First-principles data

Calculations on BeSiSb2 (I-42d) with SCAN+rVV10 yield a formation enthalpy of 0.08 eV per atom. Calculations on KGeNO (Pmmn, orthorhombic) with r2SCAN meta-GGA yield a formation enthalpy of -0.74 eV per atom. With r2SCAN+D3(BJ)-ATM, we obtain for AuRb3C4N4 (R3c, rhombohedral) (remark: doubtful: it includes the strain energy of another functional's geometry) a formation enthalpy of -0.27 eV per atom. Calculations on In2Zn5S8 (I-4m2, tetragonal) with PET-OMAD-S (machine-learned potential) yield a formation enthalpy of -0.72 eV per atom. With DFT-LDA, we obtain for 2H-YCuO2 (P63/mmc) a formation enthalpy of -2.64 eV per atom. With HSE06 hybrid DFT, we obtain for BaSn2S3 (P-3m1) (remark: doubtful: it includes the strain energy of another functional's geometry) a formation enthalpy of -0.94 eV per atom. Calculations on CrWO4 (Immm, orthorhombic) with DFT (PBEsol) yield a formation enthalpy of -2.08 eV per atom. Calculations on SrCaNF (R3m, rhombohedral) with DFT (PBEsol) yield a formation enthalpy of -1.94 eV per atom. With DFT (PBEsol), we obtain for In2AgSb (Cm, monoclinic) a formation enthalpy of 0.07 eV per atom. Calculations on K2RuZnC6N6 (Fm-3m) with MACE-MPA-0 (machine-learned potential) yield a formation enthalpy of -0.18 eV per atom. Calculations on TiHfPb2Se6 (P-1, triclinic) with DFT (PBEsol) yield a formation enthalpy of -0.83 eV per atom. Calculations on Al2PdPt3Y2 (P3m1, trigonal) with TM (remark: doubtful: it includes the strain energy of another functional's geometry) yield a formation enthalpy of -1.03 eV per atom. With r2SCAN+D3(BJ), we obtain for Hf2ZrSSe5 (Cm) a formation enthalpy of -1.61 eV per atom. Calculations on Rb3CsTe2 (P-4m2, tetragonal) with DFT (PBEsol) yield a formation enthalpy of -0.99 eV per atom. With PET-OMAD-S (machine-learned potential), we obtain for TaHfN (Cmmm, orthorhombic) a formation enthalpy of -1.19 eV per atom. With HSE06 hybrid DFT, we obtain for Al3CoRu2 (P4/mmm, tetragonal) a formation enthalpy of -0.70 eV per atom. Calculations on Ni5Hf (Cmmm, orthorhombic) with DFT-LDA (remark: doubtful: it includes the strain energy of another functional's geometry) yield a formation enthalpy of -0.33 eV per atom. Calculations on Cd5SSe2Te2 (R3m, rhombohedral) with AM05 (remark: doubtful: it includes the strain energy of another functional's geometry) yield a formation enthalpy of -0.35 eV per atom. With HSE06 hybrid DFT, we obtain for Sn2AlPd9 (P-3m1, trigonal) a formation enthalpy of -0.70 eV per atom. Calculations on B5AlN4As2 (P3m1) with r2SCAN meta-GGA yield a formation enthalpy of -0.28 eV per atom. Calculations on La4PAsSb2 (P2/m, monoclinic) with r2SCAN+D3(BJ)-ATM+SOC yield a formation enthalpy of -1.66 eV per atom. With DFT (PBEsol), we obtain for Al2BaTe4 (I422, tetragonal) a formation enthalpy of -0.86 eV per atom. With vdW-DF-cx, we obtain for Al4NAs2Sb (I-4, tetragonal) (remark: doubtful: it includes the strain energy of another functional's geometry) a formation enthalpy of -0.49 eV per atom. With r2SCAN+rVV10, we obtain for Sn4S5O (Cm, monoclinic) a formation enthalpy of -0.65 eV per atom. With AM05, we obtain for BiMg2S (R-3m, rhombohedral) a formation enthalpy of -0.74 eV per atom. Calculations on AgCo3Ca2 (R-3m, rhombohedral) with MACE-MPA-0 (machine-learned potential) yield a formation enthalpy of 0.09 eV per atom. With HSE06 hybrid DFT, we obtain for Zn3MgS2Te2 (Amm2, orthorhombic) a formation enthalpy of -0.84 eV per atom. With LAK, we obtain for RbGaGeBr6 (P312) a formation enthalpy of -1.16 eV per atom. With r2SCAN meta-GGA, we obtain for AgCu2Pd (P4/mmm, tetragonal) a formation enthalpy of -0.04 eV per atom. With DFT (PBEsol), we obtain for InGa4AlSb6 (P3m1) a formation enthalpy of -0.10 eV per atom. Calculations on Cu4Sr3BaSb4 (C2/m, monoclinic) with SevenNet-l3i5 (machine-learned potential) yield a formation enthalpy of -0.71 eV per atom. Calculations on Pb4S3Te (C2/m, monoclinic) with WC (remark: doubtful: it includes the strain energy of another functional's geometry) yield a formation enthalpy of -0.48 eV per atom.